First-principles data

Nb7Ta4 (No. 2), at 6 GPa; DFT (PBEsol); density of states within about 0.4 eV of the Fermi level 1.358 states/eV per atom
HfSe6Te2Zr3 (No. 156), at 4.5 GPa; r2SCAN-L; density of states within about 0.4 eV of the Fermi level 0.214 states/eV per atom
Ge4HfNi4Zr2 (No. 71), -0.5% uniaxial strain along [100]; DFT (PBEsol); density of states within about 0.4 eV of the Fermi level 0.436 states/eV per atom; energy relative to the unstrained cell 0.255 meV/atom; uniaxial stress, positive in tension -1.136 GPa
WTiMo2Te8 (Imm2), +1.2% uniaxial strain along [010]; optPBE-vdW; density of states within about 0.4 eV of the Fermi level 0.474 states/eV per atom